First-principles data

When Cu2AgIn (F-43m) (on the lattice of Li2AgIn) is calculated with DFT (r2SCAN) (remark: without LO-TO splitting), the highest Γ-point phonon frequency is 128 cm^-1.
We ran HSE03 on BiC₂Nb (No. 186) and found that its calculated Eg^dir is 1.577 eV.
When Zr2Fe2AsI (R3m) is calculated with MACE-MPA-0 (machine-learned potential), the single-crystal elastic constant C44 is 63.66 GPa.
When Ge3S2Se (P-3m1) is calculated with PET-OMAD-S (machine-learned potential) (remark: without LO-TO splitting), the highest Γ-point phonon frequency is 239 cm^-1.
When kochkarite (Bi₄PbTe₇) (+2.4% uniaxial strain along [11-20]) is calculated with PBE+D3(BJ) (remark: doubtful: the gap is so narrow that the bands may be inverted), the harmonic mean of the directional hole effective masses is 0.076 m_e.
When wurtzite gallium monoarsenide (No. 186) (+1% biaxial strain in the (10-10) plane) is calculated with DFT-PBE, the lowest optical-branch frequency at the BZ center (negative for an imaginary mode) is 56.39 cm^-1.
When HfRu₂W (No. 47) is calculated with SevenNet-l3i5 (machine-learned potential), the atomic volume is 16.3 Å^3/atom.
We ran DFT-PBEsol on LaNbO₈TaY (No. 3) and found that its smallest first-neighbour distance of lanthanum is 2.390 Å and its largest La–ligand distance in the first coordination shell is 2.572 Å.
When GeO₄Sn₃ (No. 8) (+2% uniaxial strain along [001]) is calculated with HSE06@PBE, the calculated Eg^dir is 2.361 eV.
We ran GFN1-xTB (tight binding) on In₅P₄Sb (No. 160) (-1% biaxial strain in the (11-20) plane) and found that its strain energy per atom is 0.099 meV atom⁻¹ and its avg. in-plane stress (+ = tension) is -0.499 GPa.
We ran DFT-PBEsol on FeNi₂ (No. 139) (+1.6% biaxial strain in the (001) plane) and found that its calculated Eg is 0.00 eV.
When Co₃Mn (No. 221) is calculated with DFT (LDA) (remark: not the ground state; doubtful: it includes the strain energy of another functional's geometry), the E_f is 0.03 eV per atom.
We ran DFT-PBE on CoHf₃NiSi₃ (No. 38) (+1.6% biaxial strain in the (001) plane) and found that its cell parameter a is 13.05 Å, its lattice constant b is 3.891 Å, its c-axis lattice parameter is 9.746 Å, its mass per unit volume is 9.901 g cm⁻³, its average nearest-neighbor distance ⟨dNN⟩ is 2.470 Å and its smallest first-neighbour distance of hafnium is 2.725 Å.
When scandium orthotantalate (No. 14) is calculated with hybrid DFT (HSE06), the calculated Eg^dir is 4.131 eV.
When C₂GeSi₃ (No. 156) is calculated with PBE+D3(BJ), the mean density of states in a window of roughly ±0.2 eV centred on EF is 0.256 states/eV per atom.
We ran DFT (LDA) on BrHgP (No. 8) (-0.75% biaxial strain in the (001) plane) and found that its mean density of states in a window of roughly ±0.2 eV centred on EF is 0.165 states/eV per atom, its average Fermi velocity is 4.268 10⁵ m/s, its strain energy per atom is 1.424 meV atom⁻¹ and its avg. in-plane stress (+ = tension) is -1.088 GPa.
When AlCuIr (No. 156) is calculated with DFT-PBEsol, the mass per unit volume is 11.69 g cm⁻³, the average nearest-neighbor distance ⟨dNN⟩ is 2.537 Å, the cell parameter a is 2.760 Å, the c-axis lattice parameter is 6.088 Å and the average distance from the Ir site to its 12 nearest neighbors is 2.682 Å.
We ran PET-OMat-S (machine-learned potential) on Al₂NbNi₄Ti (No. 166) and found that its single-crystal elastic constant C44 is 48.09 GPa.
When GaAl2As3 (Cc) is calculated with DFT-PBEsol, the E_f is -0.39 eV per atom.
We ran PBE+D3 on MgSe₃Zn₂ (No. 71) and found that its atomic volume is 19.6 Å^3/atom.
When HfSiV₂ (No. 225) is calculated with DFT-PBEsol (remark: doubtful), the mean density of states in a window of roughly ±0.2 eV centred on EF is 0.949 states/eV per atom and the average Fermi velocity is 1.906 10⁵ m/s.
When AgIn₂Sn₂ (No. 139) (+2% uniaxial strain along [110], other dimensions held) is calculated with PBE+D3(BJ), the mean density of states in a window of roughly ±0.2 eV centred on EF is 0.431 states/eV per atom.
We ran RPBE on germanium (No. 139) (started as I4/mmm) and found that its calculated Eg is 0.00 eV.
When GaMgO₄Sc (No. 160) is calculated with GW (G₀W₀@PBE), the calculated Eg is 4.84 eV.
When F₅Mn₃O (No. 2) (+4.5% biaxial strain in the (001) plane) is calculated with DFT-PBEsol (remark: not the ground state), the net magnetic moment μ is 1.56 μB/atom.
When PtSiTi (No. 216) (on the lattice of TiNiSi) is calculated with DFT (r2SCAN), the bulk elastic modulus is 357 GPa.
We ran DFT-PBE on Mo₂W₅ (No. 12) (-2.4% biaxial strain in the (010) plane) and found that its calculated Eg is 0.00 eV.
We ran DFT (r2SCAN) on O₆SnSr₂Ta (No. 123) and found that its atomic volume is 14.3 Å^3/atom.
We ran GW (G₀W₀@PBEsol) on O₂SeSrZr (No. 123) (on the lattice of SrZrO2S) and found that its calculated Eg is 2.85 eV.
We ran DFT (r2SCAN) on NaCl-type indium monoantimonide (+1% uniaxial strain along [111]) (remark: doubtful: the k-mesh, or the interpolation on it, may be too coarse) and found that its mean density of states in a window of roughly ±0.2 eV centred on EF is 0.606 states/eV per atom and its average Fermi velocity is 9.752 10⁵ m/s.
We ran DFT-PBEsol on NaNbS3 (R3c) and found that its atomic volume is 21.0 Å^3/atom.
When As₂OSi₂ (No. 36) is calculated with SevenNet-l3i5 (machine-learned potential) (remark: without LO-TO splitting), the highest Γ-point phonon frequency is 787 cm^-1.